tetragonal SrO$_2$ (space group I4/mmm, tetragonal); r2SCAN0; calculated energy gap: 5.63 eV
monoclinic LiAgGa$_2$O$_4$ (space group Pc, monoclinic); DFT-HSE06; calculated energy gap: 2.60 eV